First-principles data

r2SCAN+U run on LiNi3NbO6 [C2] finished: maximum local magnetic moment = 1.68 μB, magnetization = 0.00 T, energy by which FM order is favored over the best competing order = -4 meV per magnetic atom
r2SCAN+U run on LiFe2WO6 [Fdd2] finished: computed band gap = 0.61 eV
r2SCAN run on DyB2C2 [P4/mbm] (remark: 4f levels left out) finished: computed band gap = 0.00 eV
r2SCAN run on TaNi8 [I4/mmm] finished: shear modulus = 95 GPa, Young modulus = 251 GPa